At the HSE06-D3(BJ)//r2SCAN+rVV10 level, the reaction SiH3Cl(g) → SiH3* + Cl* (dissociative adsorption) at two top atoms that surface each other across a trough (bare Si and bare Si) on otherwise H-covered Si(110) (1.25 nm² cell) (remark: r2SCAN+rVV10 missed its lab check on barriers) shows a surface reaction barrier from the adsorbed reactant, E_act of 0.47 eV, an ETS relative to separated reactants of 0.09 eV, an activation energy of the reverse reaction of 2.62 eV and an overall activation energy, largest rise from any state to a later one of 0.47 eV.